DFT results

## LiCuHfBr<sub>6</sub> [R3, rhombohedral], +2.25% shear strain between [1-100] and [0001]
rVV10 results
remark: without LO-TO splitting
top zone-centre optical mode: 241 cm⁻¹

## La<sub>3</sub>AuS<sub>6</sub> [P-1, triclinic], -3.6% biaxial strain in the (001) plane, other dimensions held
r2SCAN meta-GGA results
remark: without LO-TO splitting
top zone-centre optical mode: 377 cm⁻¹

## GaAl<sub>3</sub>P<sub>2</sub>As<sub>2</sub> [Pmm2, orthorhombic], at 1.5 GPa
r2SCAN meta-GGA results
remark: without LO-TO splitting
top zone-centre optical mode: 456 cm⁻¹

## thortveitite-type lutetium pyrosilicate, +1.5% biaxial strain in the (100) plane
r2SCAN meta-GGA results
remark: without LO-TO splitting
top zone-centre optical mode: 1109 cm⁻¹

## LiPd<sub>5</sub>As [P4/mmm, tetragonal]
r2SCAN meta-GGA results
remark: without LO-TO splitting
top zone-centre optical mode: 323 cm⁻¹

## cubic CsO<sub>4</sub>Cl
DFT (PBEsol) results
remark: without LO-TO splitting
top zone-centre optical mode: 1042 cm⁻¹

## ordered Ge<sub>0.5</sub>Sn<sub>0.5</sub>S<sub>2</sub> [I-4, tetragonal]
DFT (PBEsol) results
remark: without LO-TO splitting
top zone-centre optical mode: 385 cm⁻¹

## Si4GeSn3 [Cmm2], +3% biaxial strain in the (001) plane
r2SCAN meta-GGA results
remark: without LO-TO splitting
top zone-centre optical mode: 395 cm⁻¹

## Sc<sub>3</sub>In<sub>3</sub>GaN<sub>7</sub> [R3m, rhombohedral], +0.5% biaxial strain in the (0001) plane
DFT (PBEsol) results
remark: without LO-TO splitting
top zone-centre optical mode: 628 cm⁻¹

## ordered Mg<sub>0.25</sub>Cd<sub>0.75</sub>O [P-43m, cubic]
DFT (PBEsol) results
remark: without LO-TO splitting
top zone-centre optical mode: 496 cm⁻¹

## CuZn5 [R32]
HSE06 hybrid DFT results
remark: without LO-TO splitting
top zone-centre optical mode: 218 cm⁻¹

## ZrPt<sub>6</sub>Si<sub>4</sub> [P-6m2, hexagonal], on the lattice of ZrNi6Si4
MACE-MPA-0 (machine-learned potential) results
remark: without LO-TO splitting
top zone-centre optical mode: 591 cm⁻¹

## GaAl<sub>2</sub>BP<sub>4</sub> [R3m, rhombohedral], +2.4% biaxial strain in the (0001) plane, other dimensions held
DFT (PBEsol) results
remark: without LO-TO splitting
top zone-centre optical mode: 706 cm⁻¹

## VNbC<sub>2</sub> [Pmm2, orthorhombic]
MACE-MPA-0 (machine-learned potential) results
remark: without LO-TO splitting
top zone-centre optical mode: 555 cm⁻¹

## SrPbF6 [R-3]
SevenNet-l3i5 (machine-learned potential) results
remark: without LO-TO splitting
top zone-centre optical mode: 493 cm⁻¹

## ZnAl<sub>2</sub>Se<sub>4</sub> (zinc aluminum selenide) [I-42m, tetragonal], +2% biaxial strain in the (110) plane
HISS results
remark: without LO-TO splitting
top zone-centre optical mode: 416 cm⁻¹